{"formula": "KLaP2Se6", "sg": "P21/c", "xc": "r2SCAN+rVV10 shifted to the HSE06 gap", "photon energy at which the direct absorption coefficient reaches 1 μm⁻¹ [eV]": 3.10, "calculated absorption onset energy minus bandgap [eV]": 0.11, "photon energy at which the direct absorption coefficient reaches 10 μm⁻¹ [eV]": 3.31, "coefficient of direct absorption for 589 nm light [per μm]": 0.00, "ideal solar cell efficiency η (thickness L = 0.5 μm, direct absorption) [%]": 3.6}
{"formula": "Zr7Co2Pt2", "sg": "Imm2, no. 44", "xc": "r2SCAN", "shear modulus G [GPa]": 29.5, "elastic modulus [GPa]": 82.2, "Poisson's ratio": 0.39, "ρ [g cm⁻³]": 8.81, "bulk modulus B [GPa]": 129, "universal elastic anisotropy (A_U)": 0.50}
{"formula": "Li2NiP2", "sg": "P4/mbm, no. 127", "xc": "r2SCAN", "first-neighbor distance r(Ni–P) [Å]": 2.20, "first-neighbor distance r(Li–P) [Å]": 2.57}
{"formula": "La4Pt7", "sg": "C222", "xc": "r2SCAN", "reflectance at 450 nm [%]": 44, "reflectance at 550 nm [%]": 43, "reflectance at 633 nm [%]": 41, "reflectance at 650 nm [%]": 41}